At the MACE-MPA-0 (machine-learned potential) level, RbDySe$_2$ (R$\bar{3}$m) shows a polycrystalline shear modulus in the Voigt-Reuss-Hill approximation of 22.63 GPa, a Young's modulus (Voigt–Reuss–Hill average) of 55.82 GPa, a c$_{11}$ of 69.41 GPa, a c$_{12}$ of 17.55 GPa, a c$_{13}$ of 18.25 GPa and a c$_{33}$ of 66.97 GPa. At the DFT (LDA) level, Sn$_4$SbAs$_2$ (P1) (remark: doubtful: it includes the strain energy of another functional's geometry) shows a formation enthalpy of 0.02 eV/atom. At the DFT-HSE06 level, MgCaO$_4$ (P$\bar{1}$) (P$\bar{1}$ ordering, 58% unlike pairs) shows a calculated energy band gap of 5.67 eV. At the DFT-PBEsol level, AlFe$_{14}$Mn (Cmmm) (+1.5% [001] uniaxial strain) shows a calculated energy band gap of 0.00 eV.